Computed values

r2SCAN+rVV10 gives tetragonal Ga4SbAs3 (No. 121) an E_f of -0.36 eV/atom.
r2SCAN+rVV10 predicts that hexagonal In9Se8 (No. 187) has an E_f of -0.53 eV/atom.
DFT-r2SCAN gives monoclinic RuRh (No. 12) an E_f of 0.01 eV/atom.
r2SCAN+U predicts that triclinic Fe3(AsO3)(AsO4)2 (No. 1) has an E_f of -1.44 eV/atom.
DFT-r2SCAN predicts that orthorhombic nickel monosilicide (No. 71) has an E_f of -0.42 eV/atom. When NiSi (Pnma) is measured, the formation enthalpy is -89.6 kJ/mol (298 K).
r2SCAN+U gives triclinic Ba4Fe3Cr(SO4)8 (No. 1) an E_f of -2.04 eV/atom.
r2SCAN+rVV10 gives hexagonal Li3La2As3 (No. 193) an E_f of -1.21 eV/atom.
DFT-r2SCAN predicts that monoclinic Sc6N5F (No. 12) has an E_f of -2.31 eV/atom.
DFT-HSE06 predicts that monoclinic Ba2LaTaO6 (No. 14) has an E_f of -3.19 eV/atom.
DFT-PBEsol predicts that Ta4W18AsP (P4mm) has an E_f of -0.09 eV/atom.
DFT-r2SCAN predicts that trigonal Ba23PbSb8(BO3)8 (No. 156) has an E_f of -2.48 eV/atom.
DFT-HSE06 predicts that tetragonal BeGa2GeAs4 (No. 121) has an E_f of -0.34 eV/atom.
DFT-r2SCAN gives orthorhombic Sc2ZnS (No. 63) an E_f of -1.24 eV/atom.
r2SCAN+rVV10 gives MgZnAs2 (C2/m) an E_f of -0.33 eV/atom.
DFT-r2SCAN predicts that TaOsAlGe (P4/nmm) has an E_f of -0.34 eV/atom.
r2SCAN+rVV10 predicts that tetragonal NH4Rb4Mn2Cl9 (No. 119) has an E_f of -1.64 eV/atom.
HSE06+D3 predicts that trigonal Cs3NaW2S8 (No. 164) has an E_f of -1.02 eV/atom.
r2SCAN+rVV10 predicts that orthorhombic BaRhCu (No. 74) has an E_f of -0.13 eV/atom.
rev-vdW-DF2 predicts that monoclinic tantalum triselenide (No. 11) has an E_f of -0.64 eV/atom.
DFT-r2SCAN gives HfNi15Cu14H16 (P4) an E_f of -0.02 eV/atom.
DFT-r2SCAN predicts that orthorhombic In2GaAlAs4 (No. 17) has an E_f of -0.46 eV/atom.
HSE06+D3 predicts that monoclinic In2P2Se3S5 (No. 3) has an E_f of -0.41 eV/atom.
r2SCAN+rVV10 predicts that perovskite strontium hafnium sulfide has an E_f of -2.11 eV/atom.
DFT-r2SCAN predicts that hexagonal CsIrO3 (No. 194) has an E_f of -1.19 eV/atom.
DFT-r2SCAN predicts that cubic RbPaO3 (No. 221) has an E_f of -3.36 eV/atom.
r2SCAN+rVV10 predicts that tetragonal ZnBe3Se4 (No. 121) has an E_f of -0.90 eV/atom.
DFT-r2SCAN predicts that cubic Fe3Pt (No. 223) has an E_f of -0.21 eV/atom.
r2SCAN+rVV10 gives NaLiAl3SbTe4 (Amm2) an E_f of -0.67 eV/atom.
DFT-HSE06 predicts that CuZn2GaS4 (I-42m) has an E_f of -0.85 eV/atom.
DFT-r2SCAN predicts that triclinic Ca2PbTiSi2O10 (No. 2) has an E_f of -2.85 eV/atom.
DFT-r2SCAN gives monoclinic Rb4Nb9O16 (No. 8) an E_f of -2.46 eV/atom.
r2SCAN+rVV10 predicts that monoclinic Na2ScInS4 (No. 10) has an E_f of -1.56 eV/atom.